Within r2SCAN meta-GGA, a N vacancy defect next to a H interstitial in wurtzite aluminium nitride (charge state -1, C1 symmetry, close to Cs) is found to have an average H–Al bond length over 2 bonds to the defect H of 1.632 Å and a total spin magnetic moment of 1 μB.